HSE06 run on aluminum nitride, defect pair of a C dopant on a N site and a C dopant on a N site, charge +1, spin 1/2, about Cs symmetry, nucleus: Al with 3 N at 1.89 Å and 2 C at 1.94 to 2.30 Å, 1.94 Å from the atom with the most spin (remark: this charge is never the stable one) finished: ²⁷Al quadrupolar coupling constant = 3.25 MHz, EFG asymmetry parameter η = 0.65, Voronoi spin population of the atom = 0.007 electrons, PAW-sphere s spin population of the atom = -0.001 electrons, atomic d spin population ρd (PAW sphere) = 0.001 electrons
HSE06 on r2SCAN geometries run on amorphous Ga2O3 (a-Ga2O3), Ga atom (bonded to 4 O; 3.48 Å from the defect) at an O vacancy (charge +2; the missing O was bonded to 3 Ga; nearest metals Ga at 1.9 Å, Ga at 2.1 Å, Ga at 2.4 Å, Ga at 3.5 Å and Ga at 3.5 Å) (remark: such values missed their lab check; a learned potential made the glass) finished: ⁷¹Ga QCC (C_Q) = -13.5 MHz
PW6B95-D3(BJ)//ωB97X-D3(BJ) run on BCl(CH2CH3)2 + Zn(C2H5)2 → B(CH2CH3)3 + Zn(C2H5)Cl (gas-phase ligand exchange) (remark: not checked against measurements) finished: enthalpy change of the reaction at 298 K = -73.3 kJ/mol
RPBE on r2SCAN geometries run on tungsten carbide (P-6m2, No. 187), Sn diffusing by the vacancy mechanism, at a W lattice site with a paired W vacancy, rich limits bounded by the pure elements or by spontaneously forming vacancies, no competing compounds included (remark: the same calculation in r2SCAN missed its lab check; diffusion in real samples may be far faster) finished: W-rich activation energy for diffusion via equilibrium vacancies = 9.24 eV, C-rich activation energy for diffusion via equilibrium vacancies = 8.83 eV
rev-vdW-DF2 run on α-cristobalite SiO2(101) surface with 4.9 single silanol groups per nm², band of the Si-O stretch of OH bonded to Si (mixed with the motion of the slab's own bonds; the higher in wavenumber of 2 such; one mode per cell) at the reacting site before the step O-HfI3* + H2O → O-HfI2(OH)* + HI (earlier: HfI4 binds at O-H and loses I as HI), simulation cell of 1.6 nm² (remark: not checked against measurements) finished: IR intensity per cell with the field normal to the surface = 0.0 km/mol
RPBE//r2SCAN+rVV10 run on bare bixbyite-type Y2O3(111), ligand transfer O* + NbCl5 → O-NbCl4* + Cl*, which hands Cl to a top Y atom (originally bonded to 5 O), cell area 1.94 nm² (remark: not checked against measurements) finished: E_ads of the reactant prior to reaction (more negative = stronger binding) = -2.29 eV
PBEsol run on Ruddlesden-Popper Ba4Ti3O10, stress-free, space group Fmm2, the ideal Ruddlesden-Popper cell's axes a ≤ b (remark: not checked against measurements) finished: average bond angle at the anions bridging octahedra = 174.5 degrees, maximum deviation of the cell angles from 90° = 0.1 degrees
PBEsol ΔSCF on r2SCAN+rVV10 geometries run on bare (0001) surface of α-Al2O3, surface O atom (bonded to 3 Al, and to Nb of the adsorbate; level with the adsorbate-free surface's top heavy atom; one of 3 alike) beside intact adsorbed NbCl5, adsorbate coverage of 0.73 per nm² (remark: its lab check passed, but had no case like this; at best metastable, as a reacted form is lower) finished: binding energy Eb of the oxygen 1s level with respect to the vacuum level of the surface without adsorbates (calibrated to one measured line) = 536.35 eV, ΔEB(O 1s) relative to the substrate line = 0.89 eV
r2SCAN run on MgO (Fm-3m), (111) surface, 17.0 Å slab, with a stepped cut in a cell of 5.93 × 5.93 Å at 60°, on one of the slab's two faces, for the O atom 1.77 Å below the outermost atom (remark: may depend on the slab's thickness) finished: net Bader charge = -1.69 e, nearest O–Mg separation = 1.988 Å
r2SCAN+rVV10 run on fluorinated monoclinic ZrO2(-111), with 18.0 F per nm², reaction Zr(NH2)2* + 2 F* → Zr vacancy + ZrF2(NH2)2(g) at a top Zr atom (originally bonded to 6 F; already out on the surface, 6.4 Å from its lattice site), in a rebuilt form of the surface, 1.33 nm² cell (remark: not checked against measurements; a state may be metastable; includes a rearrangement of the surface; the surface has many rebuilt forms, and lower ones may exist; the surface is metastable, as it has a lower form) finished: desorption energy (E_des) of the etch product = 3.37 eV
r2SCAN+rVV10 run on non-crystalline Zn2SiO4, reaction Si-O + NH3 → Si-NH2 + H-O of one molecule with one Si-O bond, one Si–O site (1.6 Å) chosen for a low transition state, Si attacked and bonded to 4 O, O leaving and bonded to 1 Si and 1 Zn at 109° to the bond, in the reactant state with the molecule beside it (remark: a learned potential made the glass; other bonds change too) finished: Si(attacked)–O(leaving) distance = 1.63 Å, internuclear distance r between the attacked silicon and the nitrogen of the attacking molecule = 3.21 Å, distance of the transferred hydrogen atom from the molecule's nitrogen atom = 1.03 Å, distance between the leaving-group oxygen and the transferring hydrogen = 1.75 Å
LDA run on polar orthorhombic (Pca21) ZrO2 with La on 6.25% of the cation sites and compensating vacancies on 1.56% of the O sites, clamped to the polar phase's (001) plane at -3% biaxial strain, in its own lowest orientation, one quasi-random Zr30La2O63 cell (remark: not checked against measurements) finished: shortest pseudocubic lattice parameter = 4.890 Å, intermediate pseudocubic lattice parameter = 5.082 Å, longest pseudocubic lattice parameter = 5.304 Å